Simulation summary

| crystal | symmetry | system | functional | remark | result |
|---|---|---|---|---|---|
| Ti-Ru-Rh-Al compound TiRuRhAl | P4mm | - | PBEsol | - | bulk modulus 221 GPa |
| K2Te5 | C2/m | - | r2SCAN | - | hole mass (harmonic mean over directions) 0.342 m_e |
| NaLi$_{2}$H$_{3}$I$_{2}$ClBr$_{3}$ | P1 | - | PBEsol | doubtful: the cell and its end members may not have kept one structure | energy of mixing from Li3H3I2ClBr3 and Na3H3I2ClBr3 in the Cm structure 1.408 meV/atom |
| sodium tin arsenide NaSnAs | R3m | - | rMS-RPBEl | doubtful: the cell isn't fully relaxed | mean electron mass 0.28 m_e |
| Ba$_{2}$Pb$_{2}$P$_{2}$O | I4/mmm | - | PBEsol | - | bulk modulus 51 GPa |
| MnFeZn4 | P4/mmm | +1.6% uniaxial strain along [100], other dimensions held | HISS | - | density of states within about 0.2 eV of the Fermi level 0.215 states/eV per atom; spin polarisation near the Fermi level -12.67 %; largest spin moment on one atom 4.359 μB; energy relative to the unstrained cell 2.145 meV/atom; uniaxial stress, positive in tension 2.708 GPa |
| Cs5AgO2Te | P4/mmm | - | GAM | - | shear modulus (Hill average) 5.96 GPa; Young's modulus (Hill average) 15.84 GPa; elastic constant C11 26.04 GPa; elastic constant C12 7.85 GPa; elastic constant C13 11.78 GPa |
| zinc tungsten nitride Zn$_{3}$WN$_{4}$ | I-42m | (100) in-plane biaxial strain of -3%, no out-of-plane cell relaxation | PBEsol | - | mean in-plane stress, positive in tension -12.21 GPa |
| Mo-Ru-Co compound MoRu$_{3}$Co$_{2}$ | P-6m2 | - | SevenNet-0 (machine-learned potential) | - | energy of formation 0.08 eV/atom |
| K2InI5 | C2 | - | HSE06 | - | calculated band gap 2.88 eV |
| Y-Sc-Cu compound Y$_{3}$ScCu$_{4}$ | P4/mmm | - | PET-OMat-S (machine-learned potential) | without LO-TO splitting | top optical phonon 202 cm-1 |
| GeSi$_{4}$C$_{5}$ | I-4 | - | PBEsol | - | static permittivity 10.6 |